Simulation summary

Calculations on FeCoF₆ (P1̄, No. 2) with r2SCAN+U yield an energy above hull (E_hull) of 2 meV per atom and a density of 3.84 g cm⁻³.